[a mean-field microkinetic model on r2SCAN+rVV10//rev-vdW-DF2 (worse than guessing on published processes)] Ru deposition on an Ru(0001) substrate by thermal ALD with sequential exposures to Ru(CO)5 and then CH3CH2OH, doses: 10 Pa for 2 s then 100 Pa for 10 s, with 5 s purges (remark: this model missed its lab check; the model has no sink for the precursor's carbon, so any that stays limits growth; unlimited, CVD-like growth from an endless supply of gas, with solid C favoured): net Ru deposition per ALD cycle at 300 °C = 470 atoms/nm², net Ru deposition per ALD cycle at 400 °C = 4600 atoms/nm²